{"formula": "Al-doped tetragonal (P42/nmc) ZrO2 with Al on 6.25% of cation sites and compensating vacancies on 1.56% of O sites", "case": "coherent with the (111) plane of the polar phase at -3% biaxial strain, in its own most stable orientation, one SQS supercell (Zr30Al2O63)", "xc": "r2SCAN", "remark": "not checked against measurements; the tetragonal cell is distorted, and is tetragonal only on average", "theoretical band gap E_g (counting any defect levels) [eV]": 4.23}